Computed values

According to r2SCAN+rVV10//rev-vdW-DF2, the surface reaction CH₃CH₂I(ads) → CH₂CH₂I(ads) + H(ads) on Cp-covered Mo(110) (2.3 Cp nm⁻²) (A = 1.75 nm²) (remark: the same calculation in rev-vdW-DF2 missed its lab check on clean surfaces' barriers; an adsorbed state may be short-lived; the saddle is mainly another motion than the bond's breaking; further bonds break past the saddle) has a reverse activation barrier from the separately adsorbed products of 0.19 eV. According to r2SCAN+rVV10//rev-vdW-DF2, the reaction SiHCl3* → SiCl3* + H* on Si-terminated Mo3Si(110) precovered with 14.8 F per nm² (1.35 nm² cell) (remark: the same calculation in rev-vdW-DF2 missed its lab check on clean surfaces' barriers; the surface itself rearranges; the layer rearranges into a higher form than its reference, and a lower one may exist; the layer rearranges into a lower form than its reference; the layer has a lower arrangement that the search missed; counts from the reactant's rearranged layer; the top may be too high, as its layer is in a higher form than the reactant's; may include a further rebuilding of the surface; the barrier may be too low, as DFT didn't follow the whole path) has a reverse activation barrier from the separately adsorbed products of 1.43 eV. At the r2SCAN+rVV10//rev-vdW-DF2 level, HCHO* → HCO* + H* on Ru(0001) precovered with 2.9 CH₂CHCH₂/nm² (A = 1.02 nm²) (remark: the same calculation in rev-vdW-DF2 missed its lab check on clean surfaces' barriers; an adsorbed state may be short-lived) shows a reverse activation barrier from the separately adsorbed products of 0.56 eV. At the optB88-vdW//rev-vdW-DF2 level, SiH₂I₂(ads) → SiH₂I(ads) + I(ads) on acac-precovered (2.6 nm⁻²) Co/Si-terminated CoSi(100) (1.56 nm² cell, acac: acetylacetonate) (remark: the same calculation in rev-vdW-DF2 missed its lab check on clean surfaces' barriers; the layer rearranges into a higher form than its reference, and a lower one may exist) shows a reverse activation barrier from the separately adsorbed products of 0.28 eV. At the rev-vdW-DF2 level, the reaction Ni(CH2CHCH2)(Cp)* → Ni(cyclo[CCHCHCHCH])(CH2CHCH2)* + H* on Al/Ni-terminated NiAl(110) precovered with 0.6 Ni(Cp) per nm² (A = 1.64 nm²) (remark: this method missed its lab check on clean surfaces' barriers; an adsorbate's ring lies on the surface, and has nearly left its metal; DFT didn't follow the whole path) shows a reverse activation barrier from the separately adsorbed products of 1.52 eV. According to RPBE//rev-vdW-DF2, dissociation of adsorbed SiH₃Cl into SiH₃* and Cl* on Si-terminated NiSi₂(111) bearing 1.7 PF₃ per nm² (A = 1.15 nm²) (remark: an adsorbed state may be short-lived; only an estimate, as no saddle converged) has a reverse activation barrier from the separately adsorbed products of 1.66 eV.